Calculated properties

Within PBEsol+D3(BJ), a 2D sheet of InSe (uniaxial ε = +0.8% along the shortest lattice translation) (remark: doubtful) is found to have a hole effective mass (harmonic mean over directions) of 3.782 m0.